DFT results

At the r2SCAN+U level, VO [P4₂/mmc] shows a ρ of 4.59 g/cm3. In experiments on VO (Fm-3m), the density is 5.758 g/cm³. According to r2SCAN+rVV10, RhMnBiSe₄ [Imma] has a ρ of 6.71 g/cm3, a formation energy with respect to competing phases of 145 meV/atom, a cohesive energy Ec of 3.70 eV atom⁻¹ and a total density of states (TDOS) at EF of 0.07 per eV per atom. At the r2SCAN+U+rVV10 level, Ti2GeO5 [P21/c] shows a ρ of 4.41 g/cm3 and a formation energy with respect to competing phases of 38 meV/atom. According to DFT-r2SCAN, AuSr₃PO₂ [Pmm2] has a ρ of 6.20 g/cm3, a formation energy with respect to competing phases of 113 meV/atom, a cohesive energy Ec of 4.59 eV atom⁻¹ and a total density of states (TDOS) at EF of 0.06 per eV per atom. According to DFT-r2SCAN, Sc4Mg3Ag3 [P21/m] has a ρ of 4.61 g/cm3, a formation energy with respect to competing phases of -11 meV/atom, a cohesive energy Ec of 3.17 eV atom⁻¹ and a total density of states (TDOS) at EF of 0.77 per eV per atom. According to DFT-r2SCAN, HfNbSi2 [P4/mbm] has a ρ of 8.34 g/cm3, a formation energy with respect to competing phases of 128 meV/atom, a cohesive energy Ec of 6.20 eV atom⁻¹ and a total density of states (TDOS) at EF of 0.42 per eV per atom. At the r2SCAN+rVV10 level, CdCu₃As₄ [I4̄2m] shows a ρ of 6.00 g/cm3, a formation energy with respect to competing phases of 287 meV/atom, a cohesive energy Ec of 3.01 eV atom⁻¹ and a total density of states (TDOS) at EF of 0.46 per eV per atom. According to DFT-r2SCAN, Mn₄NiCaN₄ [P2₁/m] has a ρ of 5.30 g/cm3, a formation energy with respect to competing phases of 139 meV/atom, a cohesive energy Ec of 4.42 eV atom⁻¹ and a total density of states (TDOS) at EF of 0.40 per eV per atom.